First-principles data

At the PBEsol level, vacancy-compensated Er-doped Pca2₁ Hf0.5Zr0.5O2, Er on 6.25% of cation sites and vacancies on 1.56% of O sites (fully relaxed, single Hf15Zr15Er2O63 SQS) (remark: not checked against measurements) shows an average high-frequency dielectric constant ε∞ of 5.25.